Computed values

We ran r2SCAN+rVV10 on a surface O atom (bonded to Si; accepting 2 H bonds from O; 0.6 Å below the adsorbate-free surface's top heavy atom) beside reacted 1,3-dimethylimidazol-2-ylidene (turned into C5H9N2 (with H from the slab, with no bond to the surface)) on SiO2 (amorphous, 4.1 surface OH per nm²) (at a coverage of 0.69/nm²) (remark: one small patch, and a learned potential made the glass; the surface is metastable, as it has a lower form; other products may be lower) and found that its d_O-Si is 1.57 Å and its minimum H-to-acceptor distance in H-bonds accepted from oxygen donors is 1.41 Å.